Simulation summary

| compound | symmetry | case | theory | remark | result |
|---|---|---|---|---|---|
| hydroxylated monoclinic ZrO2(-111), with 4.5 bridging OH per nm² | - | O atom (bonded to C; accepting an H bond from O) of intact adsorbed RuCpEt(CO)2, coverage 0.75 per nm² | r2SCAN+rVV10 | - | r(O-C) 1.16 Å; hydrogen-bond distance to the H of the donor O–H group 1.92 Å; height above the topmost non-hydrogen atom of the adsorbate-free surface 1.0 Å |
| α-cristobalite SiO2(101) with 4.9 single silanols per nm² | - | reaction O-H* + SiH2Me2 → O-SiHMe2* + H2 (first ligand exchange), 1.63 nm² cell | transition-state theory on rev-vdW-DF2//r2SCAN+rVV10 | r2SCAN+rVV10 missed its lab check on barriers | lg(r/s⁻¹) per vacant site for reaction from the gas phase at 100 °C and 1 Torr -14.0; lg(r/s⁻¹) per vacant site for reaction from the gas phase at 200 °C and 1 Torr -10.8; lg(r/s⁻¹) per vacant site for reaction from the gas phase at 300 °C and 1 Torr -8.6; lg(r/s⁻¹) per vacant site for reaction from the gas phase at 400 °C and 1 Torr -7.1; log10 of the rate constant (s⁻¹) for reaction from the adsorbed state at 100 °C -7.4; log10 of the rate constant (s⁻¹) for reaction from the adsorbed state at 200 °C -3.3 |
| zinc-blende GaP | - | silicon at the gallium position adjacent to a hydrogen interstitial defect (Si_Ga–H_i), charge +1, spin 1/2, about C3v symmetry, nucleus: Si with 1 H at 1.63 Å and 3 P at 2.24 Å, part of the defect, 3.25 Å from the atom with the most spin | PBEsol on HSE06 geometries | this charge is never the stable one | integrated spin magnetization in the atom's Voronoi volume 0.197 electrons |
| alpha-Al2O3 | R-3c, No. 167 | arsenic at the oxygen position (As_O), net spin moment: 0 μB for charge +3, 1 μB for charge +2, metastable defect configuration for charge +2 | HISS | it has rearranged away from the named sites; one charge is never the lowest (negative U); such values missed their lab check | photon energy of vertical emission on electron capture at charge +3, if radiative 2.33 eV; Franck-Condon photoionization energy for electron release from charge +2 6.36 eV; classical (Franck-Condon) emission energy for radiative hole capture at charge +2 3.08 eV; vertical photoionisation energy for hole release from charge state +3 7.11 eV |
| monoclinic HfO2 | - | carbon at the oxygen position adjacent to yttrium at the hafnium position (C_O–Y_Hf), lowest-energy structure taken separately for each charge | DFT-HSE06 | the supercell may bias an open shell's anisotropy; not checked against measurements | lowest principal elastic dipole moment at charge 0 (positive sign: defect expands the lattice) 5.4 eV; intermediate principal elastic dipole component, charge 0 (sign convention: positive = expansive) 12.7 eV; largest principal value of the elastic dipole tensor in charge state 0 (positive for lattice expansion) 20.5 eV |
| SiO2 on Si0.75Ge0.25(110) strained to Si | - | interstitial H (charge +1; 1.2 Å into the amorphous SiO2 from the interface; nearest its centre are H at 0.0 Å, O at 1.0 Å and Si at 2.3 Å) in a stack | PBEsol on HSE06 geometries | atoms' shifts narrowly missed their lab check; one small model of the interface | initial-state contribution to the defect-induced O 1s binding-energy shift of an atom 1.0 Å from the defect's center 2.88 eV; initial-state contribution to the defect-induced Si 2p binding-energy shift of an atom 2.3 Å from the defect's center 1.24 eV; defect-induced initial-state O 1s binding-energy shift averaged over 2 atoms 2.5 Å from the defect center (lower-valued of 2 site types at that distance) 0.57 eV; initial-state contribution to the defect-induced O 1s binding-energy shift ΔEB of an individual atom 2.5 Å from the defect center (algebraically higher of 2 distinct shifts at that distance) 0.70 eV; initial-state contribution to the defect-induced Si 2p binding-energy shift of an atom 2.5 Å from the defect's center 0.89 eV; initial-state contribution to the defect-induced O 1s binding-energy shift of an atom 2.7 Å from the defect's center 0.96 eV |
| wurtzite AlN | P6_3mc, No. 186 | magnesium at the aluminum position adjacent to a hydrogen interstitial defect (Mg_Al–H_i), charge -1, spin 1/2, about Cs symmetry, nucleus: N with 4 Al at 1.87 to 1.92 Å and 1 H at 2.14 Å, 2.14 Å from the atom with the most spin | DFT-HSE06 | this charge is never the stable one | a_iso(¹⁴N) 11.1 MHz; ¹⁴N anisotropic hyperfine constant b (A∥ = a + 2b) 2.89 MHz; quadrupolar coupling constant CQ for nitrogen-14 -0.13 MHz; EFG asymmetry (Vxx − Vyy)/Vzz 0.70; integrated spin magnetization in the atom's Voronoi volume 0.051 electrons; spin-up minus spin-down s occupation in the atom's PAW sphere 0.004 electrons |
| SiH2Cl2* → SiH2Cl* + Cl* on Si-terminated C54-TiSi2(111) with preadsorbed CH3CH(CH3)O at 4.4 nm⁻² | - | supercell area of 1.36 nm² | harmonic transition-state theory on r2SCAN+rVV10//rev-vdW-DF2 | the same calculation in rev-vdW-DF2 missed its lab check on clean surfaces' barriers; the surface itself rearranges; the layer rearranges into a lower form than its reference; an adsorbed state may be short-lived; the layer has a lower arrangement that the search missed; counts from the reactant's rearranged layer; the top may be too high, as its layer is in a higher form than the reactant's; the search may have missed a lower arrangement of the layer; getting through the layer probably has a higher barrier | log10 kf(200 °C) in s⁻¹ -2.7; log10 kf(300 °C) in s⁻¹ -0.4; log10 kf(400 °C) in s⁻¹ 1.1 |
| single WSe2 sheet | - | one impact of a neutral 25 eV Ar atom, 0° off normal, aimed 0.1 Å from the center of the most open top-layer hollow, initial line of flight 1.81 and 1.94 Å from two top Se atoms, T_sub = 0 K, depth w.r.t. the uppermost host atom (+ below, − above) | r2SCAN molecular dynamics | one trajectory, not a mean | kinetic energy of the substrate at t = 223 fs 9.74 eV; kinetic energy of the substrate at t = 306.2 fs 7.18 eV |
| polar orthorhombic (Pca21) ZrO2 with Be on 3.12% of the cation sites and compensating vacancies on 1.56% of the O sites | - | coherent with the (111) plane of the polar phase at 0% biaxial strain, in its own most stable orientation, one SQS supercell (Zr31BeO63) | r2SCAN+rVV10 | - | average Bader charge of Be 1.76 e; average Bader charge of Zr 2.69 e; average Bader charge of O -1.35 e |
| bulk diffusion of Ru in Rh | - | - | DFT-r2SCAN | this method missed its lab check | substitutional ruthenium energy relative to the most stable ruthenium state there 0.00 eV |
| cubic BN | - | titanium at the boron position (Ti_B), charge 0, spin 1/2, about D2d symmetry, nucleus: N with 3 B at 1.52 to 1.53 Å and 1 Ti at 1.85 Å, 1.85 Å from the atom with the most spin, mean of 4 alike | PBEsol on HSE06 geometries | - | a_iso(¹⁴N) -3.26 MHz; ¹⁴N anisotropic hyperfine constant b (A∥ = a + 2b) 0.54 MHz; quadrupolar coupling constant CQ for nitrogen-14 -2.54 MHz; integrated spin magnetization in the atom's Voronoi volume 0.018 electrons |